compound; theory; remark; relative energy of substitutional Mn, referenced to the most stable Mn state there [eV]; relative energy of the substitutional Mn–vacancy pair on Cu sites, referenced to the most stable Mn state there [eV]
diffusive transport of manganese in the bulk of copper; PBEsol; the same calculation in r2SCAN missed its lab check; 0.00; 1.25